Simulation summary

| Formula | Space group | System | Method | Remark | Result |
|---|---|---|---|---|---|
| La2InGa | P4/mmm | Zn substituting for Ga, 1 in 8 | r²SCAN+SOC | - | electronic DOS in a window of about ±0.4 eV centered on the Fermi energy 0.610 states/eV per atom |
| Ti6NO | R-3 | - | r2SCAN meta-GGA | - | electronic DOS in a window of about ±0.4 eV centered on the Fermi energy 0.647 states/eV per atom |
| MgCu2O3 | Pmmn | C substituting for O (4-fold site), 1 in 24 | SOGGA11 | - | electronic DOS in a window of about ±0.4 eV centered on the Fermi energy 0.400 states/eV per atom |
| Sc3RuCo2Sn3 | P-62m | - | HSE06 hybrid DFT | doubtful: the run may have ended in a false, metastable or unconverged electronic or spin state | electronic DOS in a window of about ±0.4 eV centered on the Fermi energy 0.428 states/eV per atom; spin polarization near the Fermi level -43.48 %; largest single-site spin moment (m_max) 1.698 Bohr magnetons |
| Zr3Cr2N5 | C2/m | v_Zr (q = 0) (site 1 of 2), 30-site supercell | SOGGA | - | electronic DOS in a window of about ±0.4 eV centered on the Fermi energy 0.267 states/eV per atom; spin polarization near the Fermi level -20.91 %; net spin magnetisation per cell 13.3 Bohr magnetons; largest single-site spin moment (m_max) 2.437 Bohr magnetons |
| L12 NbRu3 | - | Co_Ru, dopant: Co, 8.33% | r2SCAN meta-GGA | - | electronic DOS in a window of about ±0.4 eV centered on the Fermi energy 1.059 states/eV per atom |
| D019 WIr3 | P6_3/mmc | v_W (q = 0), 24-site supercell | GGA-PBEsol | - | electronic DOS in a window of about ±0.4 eV centered on the Fermi energy 0.560 states/eV per atom |
| V2Mo7 | P-3m1 | Mo_V (q = 0), 36-site supercell | HSE06 hybrid DFT | - | electronic DOS in a window of about ±0.4 eV centered on the Fermi energy 0.419 states/eV per atom |
| Hf3Si2 | P4/mbm | Ga_Hf (4-fold site), 1 in every 18 substituted | r2SCAN meta-GGA | - | electronic DOS in a window of about ±0.4 eV centered on the Fermi energy 0.517 states/eV per atom |
| Ba2Rh5Ge4 | Fmmm | Ba_i (q = 0), 33-site supercell | HSE12s | - | electronic DOS in a window of about ±0.4 eV centered on the Fermi energy 0.274 states/eV per atom |
| Ca4Ga8Sn3Ge | I4/mmm | - | OFR2 | - | electronic DOS in a window of about ±0.4 eV centered on the Fermi energy 0.451 states/eV per atom |
| Mg5Sc4 | I4/mmm | Sc_Mg (q = 0) (next to 8 Mg and 4 Sc), 27-site supercell | r2SCAN meta-GGA | doubtful: the average over energy may be far from the value at the Fermi level itself, and can even change the other way | electronic DOS in a window of about ±0.4 eV centered on the Fermi energy 1.004 states/eV per atom |